Calculated properties

Br<sub>3</sub>Cl<sub>4</sub>Hf<sub>2</sub>I [P1]
functional: rVV10
shear modulus (Hill average): 6.03 GPa
Young's modulus (Hill average): 15.91 GPa
highest zone-centre vibration of the computed cell: 289.4 cm⁻¹
energy of mixing from HfCl2Br2 and HfCl2I2 in the P2/c structure: 2.298 meV/atom
Poisson's ratio (Hill average): 0.318

Cd<sub>3</sub>S<sub>4</sub>TeZn<sub>2</sub> [Imm2]
functional: Stillinger-Weber (force field)
shear modulus (Hill average): 34.50 GPa
Young's modulus (Hill average): 89.29 GPa
highest zone-centre vibration of the computed cell: 446.3 cm⁻¹
Poisson's ratio (Hill average): 0.294
longitudinal speed of sound in a polycrystal: 4.891 km/s
transverse speed of sound in a polycrystal: 2.642 km/s

InLa<sub>2</sub>NaTe<sub>4</sub> [P2/m]
functional: PBEsol
shear modulus (Hill average): 16.35 GPa
Young's modulus (Hill average): 41.48 GPa
Poisson's ratio (Hill average): 0.268
longitudinal speed of sound in a polycrystal: 3.050 km/s
transverse speed of sound in a polycrystal: 1.717 km/s

BeCdS<sub>4</sub>Zn<sub>2</sub> [I-42m]
functional: PET-OMat-S (machine-learned potential)
shear modulus (Hill average): 33.70 GPa
Young's modulus (Hill average): 87.03 GPa
elastic constant C11: 102.3 GPa
elastic constant C12: 56.55 GPa
elastic constant C13: 54.47 GPa
elastic constant C33: 91.52 GPa

O<sub>3</sub>ScV [R3c]
functional: MACE-MPA-0 (machine-learned potential)
shear modulus (Hill average): 71.17 GPa
Young's modulus (Hill average): 188.7 GPa
highest zone-centre vibration of the computed cell: 689.3 cm⁻¹
energy of mixing from V2O3 and Sc2O3 in the R-3c structure: -1.183 meV/atom
Poisson's ratio (Hill average): 0.325
longitudinal speed of sound in a polycrystal: 8.062 km/s

ordered Sr<sub>0.5</sub>Ba<sub>0.5</sub>O<sub>2</sub> [C2/m]
functional: MACE-MPA-0 (machine-learned potential)
shear modulus (Hill average): 38.93 GPa
Young's modulus (Hill average): 100.6 GPa
Poisson's ratio (Hill average): 0.292
longitudinal speed of sound in a polycrystal: 5.164 km/s
transverse speed of sound in a polycrystal: 2.799 km/s
elastic Debye temperature: 368.3 K

Bi<sub>2</sub>InO<sub>8</sub>Tl [C2/m]
functional: SevenNet-0 (machine-learned potential)
shear modulus (Hill average): 10.49 GPa
Young's modulus (Hill average): 28.46 GPa
highest zone-centre vibration of the computed cell: 583.3 cm⁻¹
Poisson's ratio (Hill average): 0.356
longitudinal speed of sound in a polycrystal: 2.564 km/s
transverse speed of sound in a polycrystal: 1.211 km/s

Al3SbS4Se2 [Cm]
functional: SevenNet-0 (machine-learned potential)
shear modulus (Hill average): 10.65 GPa
Young's modulus (Hill average): 27.23 GPa
Poisson's ratio (Hill average): 0.279
longitudinal speed of sound in a polycrystal: 3.367 km/s
transverse speed of sound in a polycrystal: 1.866 km/s
elastic Debye temperature: 207.4 K

Cs2Li2SeTe [P4mm]
functional: PET-MAD-S 1.6 (machine-learned potential)
shear modulus (Hill average): 11.42 GPa
Young's modulus (Hill average): 28.53 GPa
elastic constant C11: 35.38 GPa
elastic constant C12: 8.29 GPa
elastic constant C13: 13.35 GPa
elastic constant C33: 29.94 GPa

Au<sub>2</sub>IK<sub>3</sub> [P4/mmm]
functional: PBEsol
shear modulus (Hill average): 8.39 GPa
Young's modulus (Hill average): 21.55 GPa
elastic constant C11: 30.03 GPa
elastic constant C12: 6.70 GPa
elastic constant C13: 12.46 GPa
elastic constant C33: 26.60 GPa

TaWTi [Amm2]
functional: EAM (force field)
shear modulus (Hill average): 72.10 GPa
Young's modulus (Hill average): 190.6 GPa
Poisson's ratio (Hill average): 0.322
longitudinal speed of sound in a polycrystal: 4.538 km/s
transverse speed of sound in a polycrystal: 2.325 km/s
elastic Debye temperature: 300.8 K

NbCoIrSi2 [I-4m2]
functional: PET-OMat-S (machine-learned potential)
shear modulus (Hill average): 75.93 GPa
Young's modulus (Hill average): 202.5 GPa
elastic constant C11: 297.4 GPa
elastic constant C12: 138.5 GPa
elastic constant C13: 150.3 GPa
elastic constant C33: 360.2 GPa

Na2Li2Zn2SeS3 [Cm]
functional: HSE06
shear modulus (Hill average): 23.14 GPa
Young's modulus (Hill average): 58.26 GPa
highest zone-centre vibration of the computed cell: 456.3 cm⁻¹
energy of mixing from NaLiZnSe2 and NaLiZnS2 in the P3m1 structure: 16.30 meV/atom
Poisson's ratio (Hill average): 0.259
longitudinal speed of sound in a polycrystal: 4.726 km/s

As<sub>2</sub>GaIn<sub>5</sub>Sb<sub>4</sub> [C2]
functional: SOGGA
shear modulus (Hill average): 22.82 GPa
Young's modulus (Hill average): 59.30 GPa
Poisson's ratio (Hill average): 0.299
Vickers hardness (empirical estimate): 3.445 GPa
longitudinal speed of sound in a polycrystal: 3.733 km/s
transverse speed of sound in a polycrystal: 1.997 km/s

CdHg<sub>2</sub>Te<sub>4</sub>Zn [R3m]
functional: PBEsol
shear modulus (Hill average): 15.39 GPa
Young's modulus (Hill average): 41.27 GPa
elastic constant C11: 66.65 GPa
elastic constant C12: 32.56 GPa
elastic constant C13: 28.90 GPa
elastic constant C33: 74.16 GPa

ordered Hg<sub>0.6</sub>Zn<sub>0.4</sub>S [Imm2]
functional: PET-MAD-S 1.6 (machine-learned potential)
shear modulus (Hill average): 19.17 GPa
Young's modulus (Hill average): 52.10 GPa
Poisson's ratio (Hill average): 0.359
longitudinal speed of sound in a polycrystal: 3.699 km/s
transverse speed of sound in a polycrystal: 1.734 km/s
elastic Debye temperature: 203.6 K

AcBrS [P4/nmm]
functional: vdW-DF2
shear modulus (Hill average): 13.50 GPa
Young's modulus (Hill average): 36.73 GPa
elastic constant C11: 62.40 GPa
elastic constant C12: 49.63 GPa
elastic constant C13: 23.25 GPa

Br<sub>3</sub>Cu<sub>2</sub>IK<sub>6</sub> [C2]
functional: PBEsol
shear modulus (Hill average): 6.34 GPa
Young's modulus (Hill average): 16.23 GPa
Poisson's ratio (Hill average): 0.281
longitudinal speed of sound in a polycrystal: 2.765 km/s
transverse speed of sound in a polycrystal: 1.526 km/s

BeCdSe2 [Pmc21]
functional: PET-OMat-S (machine-learned potential)
shear modulus (Hill average): 25.33 GPa
Young's modulus (Hill average): 66.08 GPa
Poisson's ratio (Hill average): 0.304
longitudinal speed of sound in a polycrystal: 4.218 km/s
transverse speed of sound in a polycrystal: 2.237 km/s
elastic Debye temperature: 262.1 K

ordered Mg<sub>0.5</sub>Zn<sub>0.5</sub>Cu<sub>2</sub> [F-43m]
functional: PET-OMat-S (machine-learned potential)
shear modulus (Hill average): 36.07 GPa
Young's modulus (Hill average): 96.59 GPa
elastic constant C11: 135.7 GPa
elastic constant C12: 82.15 GPa
elastic constant C44: 44.05 GPa
Poisson's ratio (Hill average): 0.339

Si<sub>5</sub>Sn [I-4m2]
functional: GFN1-xTB (tight binding)
shear modulus (Hill average): 36.87 GPa
Young's modulus (Hill average): 96.05 GPa
elastic constant C11: 139.0 GPa
elastic constant C12: 39.95 GPa
elastic constant C13: 62.99 GPa
elastic constant C33: 120.2 GPa

B<sub>2</sub>GaP<sub>3</sub> [Imm2]
functional: MACE-MPA-0 (machine-learned potential)
shear modulus (Hill average): 55.00 GPa
Young's modulus (Hill average): 139.9 GPa
Poisson's ratio (Hill average): 0.272
Vickers hardness (empirical estimate): 8.305 GPa
longitudinal speed of sound in a polycrystal: 6.935 km/s
transverse speed of sound in a polycrystal: 3.882 km/s

Cd2Zn3Te5 [I-4m2]
functional: MACE-MPA-0 (machine-learned potential)
shear modulus (Hill average): 15.85 GPa
Young's modulus (Hill average): 42.08 GPa
elastic constant C11: 67.04 GPa
elastic constant C12: 18.45 GPa
elastic constant C13: 34.72 GPa
elastic constant C33: 55.62 GPa

SrMgGa4 [P-6m2]
functional: PET-OMAD-S (machine-learned potential)
shear modulus (Hill average): 22.25 GPa
Young's modulus (Hill average): 57.75 GPa
elastic constant C11: 89.37 GPa
elastic constant C12: 44.02 GPa
elastic constant C13: 33.07 GPa
elastic constant C33: 51.56 GPa